Computed values

Q: What does RPBE//r²SCAN+rVV10 give for the reaction SnH* + F* + H2(g) → SnH2* + HF(g) at a top Sn atom (originally bonded to 5 O and 1 F) on rutile SnO2(110) fluorinated to a coverage of 9.3 F atoms/nm² (1.29 nm² cell) (remark: not checked against measurements; a state may be metastable; sensitive to the slab's thickness)?
A: The reaction energy of the ligand's uptake is 1.95 eV.

Q: What does RPBE ΔSCF on r²SCAN+rVV10 geometries give for a surface Co atom (bonded to 7 Si, and to N of the adsorbate; 0.6 Å below the adsorbate-free surface's top heavy atom) beside intact adsorbed Co(CO)3(NO) on CoSi2(111) (bare, Si-Co-Si termination) (coverage 0.91 per nm²) (remark: its lab check passed, but had no case like this; its calibration, in a metal, may not carry over; at best metastable, as a reacted form is lower)?
A: The Co 2p3/2 core-electron binding energy (CEBE) from E_F on a scale anchored to one measured line is 778.62 eV.

Task: estimate the r²SCAN+rVV10 result for Li-site Er at the (11-20) 180° domain boundary in R3c LiNbO3 (the Y wall, charge +2, defect at (0.25, 0.25, 0.25) of the non-polar parent's rhombohedral cell, one defect per 82 Å² of wall) (remark: not checked against measurements; uncorrected for its images' field, which can attract the wall).
Answer: energy barrier for the domain wall to step through the defect in the easier direction 0.118 eV, energy barrier for the domain wall to step through the defect in the harder direction 0.133 eV, overall energy barrier for the domain wall to pass the defect, easier direction 0.246 eV and overall activation energy for the domain wall to cross the defect, harder direction 0.246 eV

Task: estimate the r²SCAN result for F at the coincidence interface of Rh(111) with O-terminated α-quartz SiO2(0001) (most stable interstitial site, one solute atom per 0.81 nm², matched at 13:4 surface cells, rotated by 13.9°, SiO2 strained by -1.5% and -1.5%) (remark: not checked against measurements; an idealized interface, with no sites tried inside the SiO2; a lower, rearranged form isn't counted).
Answer: ΔE_seg (bulk Rh substitutional reference, negative = exothermic segregation) -2.91 eV

Task: estimate the transition-state theory on rev-vdW-DF2//r²SCAN+rVV10 result for Mo(CO)6 adsorbed on a full inhibitor layer of butylphosphonic acid (bound by BuPO3H2 → PC4H10O3* + ½ H2; 5.4 per nm²) on clean W(110) surface (1.48 nm² cell, gas at 10 Pa) (remark: not checked against measurements; with estimated vibrations).
Answer: log10 θ_mol,eq (fractional, non-reactive) at 250 °C -9.2

Task: estimate the LC-ωPBE-D3(BJ)/SMD//B3LYP-D4 with no outer waters result for the aqueous conversion of [Pb(NH3)(OH)(H2O)2]⁺ (distorted seesaw, singlet) to [Pb(NH3)(OH)]⁺ (bent, singlet) (balanced by liquid water) (remark: not checked against measurements).
Answer: ΔG° at 25 °C 4.3 kJ mol⁻¹

Q: What does RPBE on rescaled r²SCAN geometries (VASP) give for substitutional Pd on the Ag site at the (111) intrinsic stacking fault in cubic Ag (Fm-3m) (relative to its site in the bulk) (remark: not checked against measurements)?
A: The site energy ΔE in a hexagonal (ABA) stacking environment, 1.2 Å from the central plane of the planar defect is 0.016 eV, the site energy at 3.6 Å from the fault center (cubic stacking) is 0.006 eV and the site energy at 5.9 Å from the fault center (cubic stacking) is 0.000 eV.

Task: estimate the rev-vdW-DF2//r²SCAN+rVV10 result for InEt3 adsorbed on α-cristobalite SiO2(101) with 4.9 single silanols per nm² (coverage 0.61 per nm², intact) (remark: the same calculation in r2SCAN+rVV10 missed its lab check).
Answer: electronic adsorption energy ΔE_ads, exothermic negative -0.86 eV